Task: estimate the r²SCAN result for tetragonal CuCm2O4 in I4/mmm, #139.
Answer: total magnetic moment 0.00 μB per formula unit

Task: estimate the r²SCAN+U result for Ce3CmZr4O14 in R-3m.
Answer: total magnetic moment 10 μB per formula unit and spontaneous magnetization 0.38 T

Q: What does r²SCAN give for monoclinic Ba4CmIr3O12 in C2/m, #12?
A: The total magnetic moment is 0.00 μB per formula unit.

Task: estimate the r²SCAN result for trigonal Ce2CmO6 in P-3m1, #164.
Answer: total magnetic moment 6 μB per formula unit, spontaneous magnetization 0.58 T and spin polarization ratio at the Fermi level 100 %

Q: What does r²SCAN+rVV10 give for rhombohedral CmH2At in R-3m, #166?
A: The total magnetic moment is 0.00 μB per formula unit.

Q: What does r²SCAN give for monoclinic KBeCmF6 in P21/m, #11?
A: The total magnetic moment is 0.00 μB per formula unit.

Task: estimate the r²SCAN result for tetragonal Bi2CmO4Br in P4/mmm, #123.
Answer: total magnetic moment 0.00 μB per formula unit

Q: What does r²SCAN give for orthorhombic ScCm2TaO7 in Imma, #74?
A: The total magnetic moment is 0.00 μB per formula unit.

Q: What does r²SCAN+rVV10 give for cubic Fr2AgCmBr6 in Fm-3m, #225?
A: The total magnetic moment is 0.00 μB per formula unit.

Q: What does r²SCAN give for tetragonal GdCm(PO4)2 in I-4m2, #119?
A: The total magnetic moment is 0.00 μB per formula unit.

Task: estimate the r²SCAN result for rhombohedral PaCmO4 in R-3m, #166.
Answer: total magnetic moment 0.00 μB per formula unit

Q: What does r²SCAN give for PbCm2Si2S8 in Cc?
A: The total magnetic moment is 14 μB per formula unit and the spontaneous magnetization is 0.53 T.